| formula | space group | method | volume [Å³/atom] |
|---|---|---|---|
| NbMoSe4 | Pm | HSE06+D3(BJ) | 19.3 |
| Ti3MoCu4 | R-3m | EAM (force field) | 14.6 |